Within DFT-PBE, LiAuTe [Fddd] is found to have a mean electron mass of 0.38 m_e.
Within DFT (LDA), zirconium oxide (ZrO2) [Pbcn] is found to have a mean electron mass of 1.38 m_e.
Within DFT-r2SCAN, wurtzite magnesium telluride is found to have a mean electron mass of 0.20 m_e.
Sc4Al3N7 [R-3m] (-4.5% biaxial strain parallel to (0001), zero out-of-plane strain) was studied in DFT-r2SCAN, where its mean electron mass equals 0.35 m_e.
Within PBEsol+D3, MgCdSn2O6 [R3] (+0.5% (0001) biaxial strain) is found to have a mean electron mass of 0.21 m_e.
ScInGa2O6 [P-3m1] was studied in DFT-r2SCAN, where its mean electron mass equals 0.32 m_e.
Within rev-vdW-DF2, SnZnO2 [P4mm] is found to have a mean electron mass of 0.34 m_e.
Within DFT-PBE, arsenopyrite iron sulfarsenide (-4.5% biaxial strain parallel to (100), zero out-of-plane strain) (remark: doubtful) is found to have a mean electron mass of 2.09 m_e.
Within DFT-PBEsol, Mg2MnSe3 [C2/m] (+2% biaxial strain parallel to (100), zero out-of-plane strain) (remark: doubtful) is found to have a mean electron mass of 0.31 m_e.
ScSi2TaO8 [I-4m2] was studied in DFT-PBEsol, where its mean electron mass equals 1.54 m_e.
Within DFT-r2SCAN, HZO (HfZrO4) [P21/m] is found to have a mean electron mass of 0.92 m_e.
SrCdO2 [R-3m] was studied in RPBE, where its mean electron mass equals 0.28 m_e.
titanium orthosilicate (TiSiO4) [F-43m] was studied in PBEsol+U (remark: doubtful), where its mean electron mass equals 5.96 m_e.
Within mBJ, Sr3Zr2PbO9 [P4/mmm] is found to have a mean electron mass of 0.38 m_e.
Within DFT-r2SCAN, HfZrTi2O8 [C222] (-2% biaxial strain in the (100) plane) (remark: doubtful) is found to have a mean electron mass of 0.79 m_e.
TiSi3O8 [Immm] was studied in GLLB-SC, where its mean electron mass equals 1.84 m_e.